Relaxed structures from a DFT study of interstitial O near the interface of SiO2 on Si0.5Ge0.5(001) strained to Si

They can include metastable forms and reference structures, such as a clean host or a free molecule. Learned potentials proposed many of the starting structures, and made any amorphous part.

A periodic cell (Ge44H6O70Si89, charge -2), relaxed in r2SCAN:
209
Lattice="10.8886 0 0 0 10.8886 0 0.5626 0.159 30.5215" pbc="T T T"
O 8.421 2.665 0.26
Si 3.961 9.284 0.573
Si 7.34 1.509 0.727
Si 4.532 4.053 0.69
Si 1.36 1.232 0.755
Si 9.485 3.786 0.847
Si 7.55 7.329 0.754
Si 9.276 9.01 0.795
Si 2.871 5.359 1.767
Ge 0.313 7.946 1.844
Ge 5.654 8.219 1.915
Si 8.323 5.479 2.012
Si 2.775 10.759 2.017
Ge 5.786 2.679 2.104
Si 8.333 10.761 2.064
Ge 0.118 2.62 2.197
Ge 4.191 1.317 3.343
Si 1.552 4.12 3.339
Ge 4.189 6.762 3.251
Ge 9.708 6.837 3.413
Si 1.393 9.438 3.387
Ge 9.604 1.25 3.548
Si 7.031 4.131 3.475
Si 6.893 9.553 3.46
Si 2.881 2.764 4.742
Si 2.857 8.163 4.711
Ge 0.154 5.402 4.814
Ge 5.541 5.433 4.793
Si 8.285 8.179 4.795
Si 8.328 2.754 4.864
Ge 0.143 10.785 4.901
Ge 5.522 10.869 4.864
Ge 1.535 1.38 6.191
Ge 6.956 1.376 6.236
Si 4.19 4.073 6.205
Si 9.678 4.064 6.25
Ge 1.567 6.794 6.192
Ge 6.95 6.815 6.216
Si 4.14 9.481 6.202
Si 9.601 9.482 6.259
Ge 5.581 2.768 7.637
Si 2.862 5.403 7.625
Si 8.295 5.402 7.602
Ge 0.15 8.161 7.618
Ge 5.557 8.197 7.634
Si 2.83 10.849 7.598
Si 8.281 10.852 7.639
Ge 0.165 2.737 7.659
Ge 4.171 1.353 8.995
Si 6.98 4.089 9.046
Ge 9.644 6.765 9.016
Si 1.504 9.523 9.029
Si 6.936 9.537 9.047
Ge 9.628 1.344 9.054
Si 1.543 4.074 9.051
Ge 4.186 6.795 9.055
Si 2.886 2.739 10.439
Ge 11.026 5.382 10.446
Si 2.843 8.206 10.445
Si 8.296 8.165 10.387
Ge 5.541 10.89 10.438
Si 8.301 2.752 10.463
Ge 5.598 5.412 10.463
Ge 11.018 10.836 10.466
Ge 1.556 1.353 11.846
Ge 1.528 6.781 11.845
Si 9.589 9.479 11.812
Si 4.161 9.571 11.849
Ge 6.906 1.401 11.867
Si 4.217 4.069 11.864
Si 9.656 4.067 11.877
Ge 7.001 6.812 11.861
Ge 10.95 8.119 13.213
Ge 5.581 8.247 13.194
Si 8.213 10.805 13.171
Ge 11.067 2.729 13.257
Si 2.903 5.413 13.25
Si 8.335 5.415 13.284
Si 2.858 10.887 13.32
Ge 5.557 2.794 13.372
Ge 9.602 1.248 14.498
Ge 4.263 6.853 14.621
Si 1.452 9.445 14.559
Si 1.586 4.078 14.652
Si 7.014 4.15 14.743
Si 6.907 9.54 14.671
Ge 4.166 1.396 14.823
Ge 9.632 6.779 14.763
Si 10.929 10.723 15.862
Si 8.373 2.659 15.962
Si 2.799 8.168 15.971
Ge 11.123 5.386 16.096
Ge 5.812 5.716 16.124
Si 8.253 8.235 16.087
Si 3.018 2.998 16.217
Ge 5.612 10.889 16.182
O 1.072 0.882 16.589
Si 10.075 3.605 17.25
Si 7.316 1.17 17.419
Si 4.231 4.603 17.358
Si 1.826 6.581 17.398
Si 3.974 9.601 17.367
Si 9.432 9.752 17.366
Si 0.803 2.003 17.728
O 2.296 2.657 17.712
Ge 6.934 7.191 17.791
O 3.065 5.634 17.916
O 8.411 10.932 17.919
H 3.056 10.556 18.051
O 5.019 3.975 18.641
H 9.642 3.996 18.604
O 6.822 2.02 18.725
O 1.113 7.209 18.723
O 10 8.964 18.694
Si 5.33 8.562 18.911
O 11.239 1.211 19.065
Si 6.332 3.413 19.391
O 7.551 4.492 19.432
O 9.6 6.421 19.476
Si 10.642 7.677 19.453
Si 8.014 6.045 19.672
O 5.934 9.86 19.745
O 4.748 7.543 20.067
Si 10.942 1.249 20.652
O 5.869 3.108 20.89
O 11.05 8.152 20.942
O 9.347 1.195 20.994
O 0.689 2.62 21.189
Si 5.646 10.427 21.244
O 4.649 0.806 21.298
O 7.752 6.356 21.255
O 0.71 10.786 21.277
O 3.276 2.999 21.486
Si 4.725 2.363 21.749
Si 4.569 7.685 21.68
O 7.048 10.928 21.844
O 1.613 4.983 21.93
Si 10.931 9.445 21.912
O 3.047 7.284 22.042
Si 8.605 0.279 22.126
Si 1.811 3.365 22.081
O 4.942 9.219 22.072
O 9.347 9.727 22.13
O 5.538 6.694 22.493
Si 7.035 6.129 22.707
Si 2.341 6.084 22.875
O 6.995 4.56 23.115
O 5.202 2.558 23.279
O 0.764 9.16 23.314
O 8.769 0.996 23.55
O 1.583 2.814 23.575
O 3.475 5.265 23.674
O 7.734 6.96 23.897
O 1.319 6.696 23.95
Si 6.211 3.532 24.11
H 2.033 3.21 24.333
Si 0.654 8.062 24.502
O 10.016 7.741 24.812
O 7.223 2.59 24.926
Si 8.099 1.235 25.004
O 5.369 4.405 25.165
Si 3.927 5.119 25.224
Si 8.572 7.218 25.275
O 7.179 10.834 25.368
O 2.785 4.128 25.826
O 1.388 8.618 25.802
O 4.018 6.575 25.894
O 9.301 1.465 26.042
O 8.697 5.837 26.098
O 5.406 8.894 26.078
O 7.944 8.423 26.157
H 2.81 10.642 26.305
Si 6.846 9.594 26.378
O 0.748 2.619 26.657
Si 4.604 7.719 26.907
Si 2.172 9.48 26.934
Si 1.992 3.549 27.127
Si 10.128 2.26 27.186
O 9.344 3.641 27.535
O 3.313 8.487 27.546
Si 8.812 5.208 27.616
O 5.237 4.199 27.908
O 1.406 4.809 27.907
O 5.68 7.029 27.887
O 6.866 10.223 27.873
O 3.05 2.681 27.979
O 1.109 10.006 28.031
O 5.347 1.492 28.181
O 7.42 5.343 28.349
O 10.026 6.064 28.347
O 10.302 1.178 28.39
Si 4.568 2.879 28.54
Si 5.733 5.573 28.733
Si 6.154 0.312 28.957
Si 11.414 5.563 29.026
Si 11.037 10.783 29.085
O 3.982 5.933 29.208
O 1.492 6.711 29.639
O 9.992 9.729 29.735
O 5.131 10.315 29.845
O 7.274 1.004 29.892
H 7.79 7.253 29.851
O 4.57 3.059 30.148
O 10.995 4.483 30.155
Si 3.041 6.719 30.248
O 1.012 0.418 30.334
H 2.579 2.344 30.39
O 6.045 5.244 30.358
O 3.556 8.273 30.478

A periodic cell (Ge44H6O70Si89, charge -2), relaxed in r2SCAN:
209
Lattice="10.8886 0 0 0 10.8886 0 0.5626 0.159 30.5215" pbc="T T T"
O 2.959 8.087 0.038
Si 2.109 6.664 0.197
O 8.393 2.658 0.277
Si 4.058 4.505 0.323
Si 3.943 9.267 0.613
Si 1.361 1.208 0.735
Si 7.238 1.587 0.802
Si 9.446 3.796 0.835
Si 7.533 7.337 0.789
Si 9.187 9.081 0.803
Ge 0.274 8.081 1.811
Ge 5.582 2.931 1.899
Si 8.316 5.479 2.034
Ge 5.638 8.211 1.957
Si 2.813 10.806 2.033
Si 2.805 5.425 2.106
Si 8.27 10.825 2.108
Ge 0.133 2.644 2.161
Ge 4.26 1.399 3.299
Si 6.981 4.094 3.425
Ge 4.245 6.8 3.409
Ge 9.761 6.821 3.387
Si 1.443 9.471 3.398
Ge 9.63 1.267 3.544
Si 1.519 4.048 3.485
Si 6.897 9.545 3.494
Si 2.912 2.708 4.8
Si 8.323 2.769 4.837
Si 2.871 8.203 4.777
Si 8.329 8.167 4.785
Ge 0.138 5.4 4.877
Ge 5.602 5.404 4.853
Ge 0.161 10.791 4.909
Ge 5.524 10.895 4.858
Ge 1.549 1.358 6.234
Ge 6.974 1.384 6.229
Si 4.201 4.069 6.235
Ge 1.575 6.804 6.221
Ge 7 6.811 6.237
Si 4.16 9.524 6.237
Si 9.646 4.063 6.277
Si 9.616 9.483 6.261
Si 2.875 5.407 7.645
Si 8.305 5.403 7.649
Ge 0.155 8.168 7.638
Ge 5.585 8.207 7.63
Si 8.292 10.858 7.636
Ge 0.166 2.74 7.665
Ge 5.6 2.765 7.652
Si 2.842 10.851 7.651
Ge 4.191 1.362 9.021
Ge 9.661 6.768 9.043
Ge 9.639 1.343 9.062
Si 1.551 4.074 9.059
Si 6.985 4.087 9.073
Ge 4.212 6.802 9.058
Si 1.514 9.517 9.057
Si 6.955 9.543 9.052
Si 8.307 8.172 10.399
Ge 5.558 10.886 10.45
Si 2.896 2.746 10.453
Si 8.314 2.747 10.475
Ge 5.605 5.414 10.481
Ge 11.043 5.38 10.462
Si 2.863 8.2 10.455
Ge 11.027 10.838 10.481
Si 9.598 9.483 11.824
Ge 1.567 1.355 11.856
Ge 6.919 1.398 11.877
Si 4.224 4.074 11.878
Si 9.668 4.066 11.886
Ge 1.547 6.777 11.853
Ge 7.012 6.815 11.87
Si 4.173 9.571 11.858
Ge 10.964 8.118 13.212
Ge 5.592 8.248 13.202
Si 8.224 10.806 13.182
Ge 11.076 2.729 13.267
Si 2.914 5.413 13.265
Si 8.346 5.415 13.288
Si 2.869 10.887 13.326
Ge 5.567 2.794 13.377
Ge 9.61 1.25 14.508
Ge 4.274 6.854 14.628
Si 1.461 9.444 14.559
Si 1.596 4.077 14.662
Si 7.025 4.148 14.746
Si 6.918 9.541 14.678
Ge 4.175 1.397 14.827
Ge 9.647 6.78 14.763
Si 10.94 10.721 15.863
Si 8.38 2.66 15.972
Si 2.806 8.169 15.969
Ge 11.134 5.389 16.1
Ge 5.824 5.712 16.122
Si 8.274 8.24 16.083
Si 3.031 2.998 16.221
Ge 5.622 10.89 16.184
O 1.093 0.882 16.576
Si 10.088 3.608 17.25
Si 7.324 1.164 17.424
Si 4.242 4.604 17.358
Si 1.84 6.581 17.397
Si 3.981 9.602 17.36
Si 9.447 9.755 17.371
Si 0.815 2.003 17.712
O 2.309 2.652 17.717
Ge 6.952 7.186 17.774
O 3.078 5.635 17.922
O 8.42 10.928 17.929
H 3.072 10.546 18.07
O 5.025 3.97 18.643
H 9.677 3.985 18.616
O 6.822 2.006 18.735
O 1.13 7.211 18.724
O 10.01 8.965 18.703
Si 5.344 8.552 18.884
O 11.233 1.202 19.04
Si 6.341 3.408 19.383
O 7.566 4.48 19.409
Si 10.656 7.674 19.45
O 9.615 6.418 19.473
Si 8.028 6.035 19.645
O 5.945 9.848 19.724
O 4.761 7.532 20.042
Si 10.957 1.244 20.626
O 5.885 3.12 20.891
O 11.07 8.143 20.942
O 9.368 1.188 20.995
O 0.711 2.615 21.156
O 7.757 6.33 21.232
Si 5.665 10.411 21.221
O 0.74 10.786 21.245
O 4.681 0.8 21.288
O 3.295 2.986 21.511
Si 4.751 2.355 21.744
Si 4.577 7.675 21.65
O 7.075 10.887 21.82
O 1.616 4.982 21.897
Si 10.975 9.448 21.895
O 3.051 7.289 22.01
Si 8.624 0.262 22.115
Si 1.816 3.364 22.062
O 4.958 9.205 22.053
O 9.395 9.728 22.146
O 5.535 6.669 22.463
Si 7.037 6.12 22.678
Si 2.341 6.088 22.835
O 7.023 4.562 23.144
O 5.248 2.531 23.274
O 0.844 9.181 23.284
O 8.741 0.984 23.541
O 1.55 2.833 23.558
O 3.488 5.266 23.62
O 7.729 7.007 23.838
O 1.329 6.7 23.926
Si 6.238 3.511 24.115
H 1.981 3.243 24.319
Si 0.689 8.085 24.466
O 10.024 7.829 24.728
Si 8.107 1.2 25.01
O 7.236 2.568 24.961
O 5.359 4.38 25.151
Si 3.929 5.122 25.166
Si 8.607 7.243 25.185
O 7.199 10.792 25.403
O 2.752 4.189 25.779
O 4.047 6.575 25.837
O 1.396 8.611 25.794
O 8.8 5.806 25.911
O 9.351 1.398 26.01
O 7.956 8.36 26.168
O 5.439 8.84 26.197
Si 6.884 9.558 26.431
H 2.843 10.589 26.394
O 0.82 2.593 26.61
Si 4.576 7.658 26.934
Si 2.163 9.426 26.974
Si 10.209 2.2 27.124
Si 2.054 3.529 27.094
O 9.439 3.607 27.394
Si 9.034 5.184 27.401
O 3.278 8.39 27.572
O 3.178 2.62 27.794
O 5.348 4.172 27.872
O 6.927 10.196 27.917
O 1.552 4.727 28.017
O 5.511 6.856 27.979
O 10.211 6.059 28.095
O 1.092 9.939 28.067
O 7.663 5.359 28.195
O 5.42 1.474 28.261
O 10.37 1.17 28.363
Si 4.615 2.86 28.511
Si 6.103 5.452 28.57
Si 6.192 0.258 29.023
Si 0.572 5.547 29.009
Si 11.026 10.752 29.105
O 1.332 6.778 29.708
O 9.919 9.748 29.724
O 5.134 10.23 29.837
O 3.567 5.649 29.913
H 7.801 7.272 29.875
O 7.291 0.93 29.98
O 4.433 3.194 30.072
O 10.86 4.498 30.073
O 6.018 5.317 30.179
H 2.544 2.245 30.269
O 0.977 0.353 30.381

A periodic cell (Ge44H6O70Si89), relaxed in r2SCAN:
209
Lattice="10.8886 0 0 0 10.8886 0 0.5626 0.159 30.5215" pbc="T T T"
O 2.761 8.227 0.017
O 8.351 2.588 0.232
Si 3.761 9.498 0.336
Si 4.403 4.157 0.606
Si 1.667 7.113 0.551
Si 1.324 1.26 0.719
Si 7.211 1.495 0.742
Si 9.168 9.084 0.744
Si 9.447 3.684 0.814
Si 7.654 7.232 0.781
O 5.211 9.028 0.823
Si 2.79 5.403 1.826
Ge 5.717 2.807 2.043
Si 8.4 5.399 2.02
Ge 0.156 8.231 1.983
Si 2.798 10.876 1.979
Ge 5.892 8.016 2.145
Si 8.252 10.784 2.097
Ge 0.102 2.603 2.186
Ge 4.231 1.366 3.335
Ge 4.186 6.728 3.309
Si 1.544 4.075 3.376
Ge 9.756 6.765 3.445
Si 1.511 9.55 3.43
Ge 9.602 1.23 3.546
Si 7.031 4.136 3.481
Si 6.98 9.536 3.594
Si 2.893 8.174 4.746
Si 2.906 2.749 4.771
Ge 5.569 5.419 4.838
Si 8.329 2.738 4.861
Ge 0.209 5.375 4.867
Si 8.386 8.158 4.862
Ge 0.154 10.799 4.923
Ge 5.545 10.891 4.875
Ge 1.559 1.377 6.216
Si 4.211 4.061 6.239
Ge 1.6 6.805 6.224
Ge 6.99 6.806 6.238
Si 4.175 9.5 6.225
Ge 6.977 1.379 6.263
Si 9.68 4.049 6.257
Si 9.671 9.471 6.314
Si 2.896 5.407 7.649
Si 8.318 5.388 7.627
Ge 5.596 8.205 7.642
Si 2.852 10.847 7.624
Ge 0.177 2.732 7.669
Ge 5.602 2.761 7.668
Ge 0.196 8.153 7.672
Si 8.311 10.85 7.655
Ge 4.192 1.348 9.02
Ge 9.667 6.754 9.037
Ge 9.653 1.341 9.073
Si 1.563 4.074 9.059
Si 7.002 4.084 9.071
Ge 4.225 6.798 9.068
Si 1.543 9.524 9.066
Si 6.967 9.539 9.063
Si 8.318 8.16 10.401
Si 2.902 2.738 10.451
Si 8.323 2.745 10.481
Ge 5.624 5.412 10.482
Ge 11.049 5.374 10.461
Si 2.881 8.202 10.466
Ge 11.043 10.837 10.486
Ge 5.566 10.885 10.453
Si 9.611 9.476 11.822
Ge 1.577 1.355 11.863
Ge 6.926 1.398 11.881
Si 4.236 4.067 11.872
Si 9.679 4.061 11.892
Ge 1.554 6.776 11.851
Ge 7.024 6.811 11.878
Si 4.191 9.567 11.869
Ge 10.972 8.114 13.216
Ge 5.605 8.242 13.211
Si 8.232 10.799 13.178
Ge 11.084 2.724 13.273
Si 2.924 5.41 13.259
Si 8.357 5.412 13.295
Si 2.881 10.886 13.33
Ge 5.575 2.793 13.379
Ge 9.614 1.245 14.505
Ge 4.281 6.848 14.63
Si 1.47 9.442 14.56
Si 1.605 4.076 14.66
Si 7.032 4.148 14.749
Si 6.929 9.539 14.682
Ge 4.185 1.396 14.83
Ge 9.654 6.779 14.768
Si 10.946 10.72 15.864
Si 8.386 2.657 15.968
Si 2.813 8.166 15.971
Ge 11.142 5.387 16.097
Ge 5.829 5.711 16.127
Si 8.277 8.235 16.091
Si 3.035 2.995 16.225
Ge 5.63 10.889 16.185
O 1.091 0.893 16.566
Si 10.089 3.611 17.248
Si 7.33 1.167 17.428
Si 4.246 4.601 17.363
Si 1.842 6.579 17.402
Si 3.984 9.606 17.358
Si 9.452 9.753 17.375
Si 0.814 2.003 17.715
O 2.309 2.652 17.715
Ge 6.951 7.187 17.785
O 3.082 5.633 17.915
O 8.425 10.929 17.921
H 3.066 10.559 18.043
O 5.032 3.972 18.642
H 9.658 4.001 18.602
O 6.831 2.013 18.733
O 1.125 7.204 18.724
O 10.014 8.962 18.7
Si 5.34 8.561 18.894
O 11.224 1.2 19.036
Si 6.343 3.408 19.394
O 7.564 4.484 19.433
O 9.609 6.417 19.479
Si 10.653 7.669 19.453
Si 8.025 6.038 19.665
O 5.942 9.856 19.731
O 4.745 7.541 20.043
Si 10.933 1.248 20.622
O 5.871 3.112 20.894
O 11.06 8.143 20.945
O 9.341 1.198 20.983
O 0.684 2.622 21.149
O 7.748 6.351 21.248
Si 5.642 10.424 21.225
O 0.709 10.791 21.25
O 4.645 0.804 21.279
O 3.272 3.001 21.498
Si 4.721 2.358 21.735
Si 4.556 7.688 21.651
O 7.04 10.921 21.839
O 1.594 4.989 21.895
Si 10.934 9.453 21.886
O 3.03 7.298 22.012
Si 8.599 0.272 22.102
Si 1.792 3.369 22.05
O 4.938 9.216 22.055
O 9.349 9.726 22.115
O 5.512 6.683 22.47
Si 7.011 6.131 22.683
Si 2.317 6.096 22.829
O 6.988 4.571 23.136
O 5.207 2.538 23.272
O 0.77 9.184 23.294
O 8.749 0.98 23.54
O 1.532 2.837 23.55
O 3.461 5.276 23.629
O 1.305 6.704 23.927
O 7.686 6.992 23.879
Si 6.205 3.517 24.097
H 1.982 3.245 24.298
Si 0.64 8.076 24.459
O 9.992 7.778 24.773
O 7.219 2.585 24.939
Si 8.093 1.224 24.989
O 5.336 4.374 25.16
Si 3.914 5.129 25.163
Si 8.555 7.248 25.221
O 7.182 10.823 25.4
O 2.739 4.204 25.805
O 1.346 8.62 25.786
O 4.035 6.575 25.857
O 9.318 1.442 26.02
O 8.703 5.84 26.025
O 5.401 8.862 26.134
O 7.919 8.39 26.19
H 2.794 10.633 26.311
Si 6.838 9.586 26.398
O 0.747 2.692 26.666
Si 4.532 7.713 26.897
Si 2.129 9.473 26.913
Si 10.14 2.247 27.145
Si 2.021 3.579 27.111
O 9.335 3.623 27.477
Si 8.938 5.2 27.494
O 3.241 8.449 27.537
O 3.112 2.65 27.857
O 5.166 4.334 27.885
O 6.807 10.212 27.901
O 5.436 6.968 28.029
O 1.08 9.994 28.031
O 5.515 1.664 28.079
O 1.6 4.807 28.063
O 10.144 6.036 28.216
O 7.563 5.364 28.322
O 10.324 1.206 28.381
Si 4.585 2.928 28.459
Si 5.988 5.552 28.592
Si 6.028 0.346 28.892
Si 0.547 5.518 29.055
Si 11.026 10.795 29.068
O 4.69 10.529 29.508
O 9.94 9.761 29.699
O 1.342 6.71 29.801
H 7.711 7.225 29.927
O 7.077 0.891 30
O 4.505 3.141 30.067
O 10.894 4.404 30.086
O 5.734 5.446 30.198
H 2.496 2.352 30.293
O 0.987 0.376 30.354

A periodic cell (Ge44H6O70Si89), relaxed in r2SCAN:
209
Lattice="10.8886 0 0 0 10.8886 0 0.5626 0.159 30.5215" pbc="T T T"
O 8.347 2.632 0.368
O 3.636 7.977 0.385
Si 4.377 4.157 0.623
Si 1.418 6.931 0.592
Si 1.343 1.244 0.704
Si 4.22 9.496 0.73
Si 7.236 1.515 0.79
Si 9.461 3.734 0.822
Si 7.545 7.349 0.769
Si 9.158 9.11 0.755
Si 2.781 5.406 1.86
Si 8.361 5.489 1.979
Ge 0.12 8.25 2.033
Si 2.827 10.887 2.016
Ge 5.69 2.806 2.057
Ge 5.768 8.26 2.063
Si 8.279 10.812 2.131
Ge 0.154 2.65 2.177
Ge 4.22 6.787 3.286
Ge 4.215 1.4 3.392
Si 1.562 4.094 3.421
Si 1.526 9.547 3.447
Ge 9.641 1.279 3.541
Si 7.04 4.159 3.454
Ge 9.704 6.79 3.47
Si 6.974 9.572 3.597
Si 2.9 2.774 4.826
Si 8.338 2.77 4.85
Ge 5.571 5.442 4.815
Si 2.907 8.174 4.759
Ge 5.548 0.027 4.899
Ge 0.188 5.399 4.87
Si 8.35 8.181 4.881
Ge 0.163 10.82 4.922
Ge 1.555 1.385 6.242
Si 4.225 4.096 6.248
Ge 1.591 6.82 6.228
Si 4.174 9.515 6.237
Ge 6.988 1.409 6.264
Si 9.675 4.068 6.268
Ge 6.973 6.814 6.251
Si 9.662 9.496 6.31
Si 8.313 5.404 7.636
Si 2.853 10.857 7.641
Ge 0.168 2.745 7.681
Ge 5.609 2.784 7.674
Si 2.892 5.426 7.654
Ge 0.189 8.174 7.671
Ge 5.587 8.215 7.655
Si 8.312 10.873 7.658
Ge 4.198 1.364 9.022
Ge 9.666 6.77 9.039
Ge 9.648 1.354 9.086
Si 1.563 4.085 9.062
Si 7.003 4.099 9.084
Ge 4.215 6.814 9.081
Si 1.538 9.534 9.074
Si 6.966 9.553 9.063
Si 8.315 8.172 10.403
Si 2.902 2.748 10.454
Si 8.32 2.757 10.492
Ge 5.617 5.424 10.488
Ge 11.048 5.385 10.462
Si 2.872 8.212 10.477
Ge 11.039 10.846 10.493
Ge 5.567 10.896 10.456
Si 9.607 9.482 11.828
Ge 1.576 1.363 11.865
Ge 6.925 1.405 11.887
Si 4.233 4.075 11.877
Si 9.679 4.071 11.897
Ge 1.549 6.782 11.859
Ge 7.022 6.82 11.881
Si 4.188 9.577 11.872
Ge 10.964 8.115 13.221
Ge 5.601 8.248 13.213
Si 8.23 10.805 13.184
Ge 11.082 2.729 13.276
Si 2.918 5.413 13.264
Si 8.354 5.418 13.298
Si 2.877 10.892 13.332
Ge 5.573 2.798 13.382
Ge 9.614 1.248 14.512
Ge 4.278 6.851 14.63
Si 1.465 9.445 14.558
Si 1.601 4.077 14.665
Si 6.928 9.54 14.683
Ge 4.184 1.4 14.829
Si 7.033 4.149 14.752
Ge 9.65 6.778 14.776
Si 10.943 10.719 15.868
Si 8.386 2.658 15.977
Si 2.806 8.166 15.966
Ge 11.135 5.38 16.106
Ge 5.824 5.709 16.125
Si 8.273 8.235 16.095
Si 3.034 2.994 16.224
Ge 5.628 10.89 16.18
O 1.094 0.888 16.568
Si 10.092 3.598 17.264
Si 3.978 9.61 17.346
Si 7.325 1.162 17.428
Si 4.242 4.6 17.362
Si 1.838 6.579 17.399
Si 9.449 9.75 17.381
Si 0.823 1.992 17.725
O 2.315 2.648 17.716
Ge 6.943 7.181 17.781
O 3.078 5.634 17.912
O 8.422 10.927 17.923
H 3.065 10.56 18.04
O 5.021 3.969 18.644
H 9.662 3.986 18.619
O 6.814 2.001 18.732
O 1.121 7.204 18.721
O 10.008 8.957 18.708
Si 5.322 8.551 18.875
O 0.372 1.175 19.048
Si 6.328 3.396 19.394
O 7.551 4.47 19.428
Si 10.645 7.656 19.45
O 9.602 6.402 19.457
Si 8.018 6.023 19.652
O 5.928 9.835 19.725
O 4.698 7.531 20.007
Si 10.94 1.203 20.628
O 9.34 1.139 20.944
O 5.855 3.093 20.893
O 11.045 8.107 20.95
O 0.675 2.572 21.189
O 7.753 6.334 21.238
Si 5.633 10.388 21.225
O 4.645 0.773 21.295
O 0.708 10.746 21.267
O 3.264 2.958 21.529
Si 4.529 7.651 21.618
Si 4.722 2.328 21.749
O 7.037 10.874 21.833
O 1.58 4.942 21.922
Si 10.926 9.41 21.901
O 3.01 7.253 21.999
O 4.926 9.171 22.044
Si 8.595 0.238 22.081
Si 1.785 3.324 22.083
O 9.344 9.692 22.131
O 5.482 6.619 22.401
Si 6.987 6.107 22.655
Si 2.326 6.05 22.837
O 6.992 4.552 23.131
O 5.231 2.507 23.279
O 0.753 9.124 23.312
O 8.753 0.988 23.494
O 1.533 2.8 23.588
O 3.478 5.221 23.619
O 7.606 7.006 23.852
O 1.355 6.663 23.965
Si 6.224 3.494 24.102
H 1.98 3.223 24.329
Si 0.613 8.005 24.467
O 9.971 7.621 24.697
O 7.249 2.569 24.941
Si 8.125 1.206 24.957
O 5.349 4.343 25.169
Si 3.933 5.111 25.158
Si 8.513 7.194 25.178
O 7.214 10.801 25.36
O 2.752 4.217 25.837
O 4.069 6.58 25.802
O 1.221 8.569 25.835
O 9.375 1.383 25.968
O 8.57 5.766 25.959
O 7.972 8.374 26.161
O 5.458 8.851 26.154
H 2.686 10.61 26.197
Si 6.898 9.574 26.378
O 0.718 2.759 26.703
Si 4.545 7.705 26.868
Si 2.082 9.458 26.876
Si 10.123 2.219 27.126
Si 2.025 3.601 27.142
O 9.206 3.534 27.408
Si 8.847 5.118 27.417
O 3.25 8.475 27.445
O 3.092 2.626 27.87
O 5.171 4.254 27.904
O 6.919 10.229 27.871
O 5.392 6.915 28.014
O 1.645 4.838 28.114
O 10.102 5.92 28.071
O 1.109 10.003 28.051
O 5.441 1.552 28.184
O 7.53 5.34 28.315
O 10.322 1.185 28.364
Si 4.56 2.871 28.504
Si 5.956 5.511 28.592
Si 6.226 0.34 28.937
Si 11.313 5.405 29.01
Si 11.026 10.788 29.074
O 9.941 9.749 29.7
O 7.337 0.996 29.899
O 10.782 4.201 29.933
H 7.724 7.298 29.877
O 5.181 10.402 29.858
O 0.924 6.584 29.971
O 4.465 3.128 30.103
O 2.922 8.082 30.147
H 2.497 2.296 30.237
O 5.724 5.417 30.199
O 0.944 0.38 30.387
